First-principles data

Calculations on ZrNbN2 (R-3m) with DFT-PBE yield a N(E) within ~0.2 eV of EF of 0.374 states/eV per atom and a mean Fermi velocity ⟨vF⟩ of 8.137 10⁵ m/s. With DFT-PBE, we obtain for ordered Ga₁.₅Al₀.₅NSb (Cm) a N(E) within ~0.2 eV of EF of 0.192 states/eV per atom.